compound; symmetry; method; remark; result
ErCsSe2; R-3m; r2SCAN+rVV10; 4f moments left out; net magnetic moment 0.00 μB/atom
Ba3NiRuOsO9; P-3m1; r²SCAN; -; formation energy -2.08 eV/atom